Calculated properties

## InGa2Al3As4P2 (space group P1)
DFT (r2SCAN) results
remark: doubtful: it includes the strain energy of another functional's geometry
formation energy: -0.5 eV/atom